transition-state theory on HSE06-D3(BJ)//r²SCAN+rVV10 with a ωB97M-V cluster correction predicts that the reaction SiH4(g) → SiH3* + H* (dissociative adsorption) at two bonded surface atoms (bare Si and bare Si) on H-covered Si(110) surface, apart from the reacting sites (in-plane supercell area 1.25 nm²) (remark: r2SCAN+rVV10 missed its lab check on barriers) has a log10(rate/s⁻¹) per free site from the gas at 1 Torr, 400 °C of 1.4, a log10(rate/s⁻¹) per free site from the gas at 1 Torr, 600 °C of 1.7, a log10(rate/s⁻¹) per free site from the gas at 1 Torr, 800 °C of 2.0, a log10(rate/s⁻¹) per free site from the gas at 1 Torr, 1000 °C of 2.1, a lg(k/s⁻¹), adsorbed state → TS, at 400 °C of 8.4 and a lg(k/s⁻¹), adsorbed state → TS, at 600 °C of 9.2. transition-state theory on ωB97M-V//r²SCAN+rVV10 gives the ligand transfer F* + Al(CH3)3 → CH3* + AlF(CH3)2, which hands CH3 to a top Si atom (originally bonded to 3 O and 1 F) on low-cristobalite SiO₂(101) with 4.9 F per nm² (1.63 nm² slab cell) (remark: r2SCAN+rVV10 missed its lab check on barriers; a higher saddle may lie on the way) a log10(rate/s⁻¹) per free site, from the gas at 1 Torr and 150 °C of -3.1, a log10(rate/s⁻¹) per free site, from the gas at 1 Torr and 250 °C of -2.6, a log10(rate/s⁻¹) per free site, from the gas at 1 Torr and 350 °C of -2.2, a log10 of the rate coefficient in s⁻¹ for crossing the activation barrier from the adsorbed state, 150 °C of 3.5, a log10 of the rate coefficient in s⁻¹ for crossing the activation barrier from the adsorbed state, 250 °C of 5.0 and a log10 of the rate coefficient in s⁻¹ for crossing the activation barrier from the adsorbed state, 350 °C of 6.0.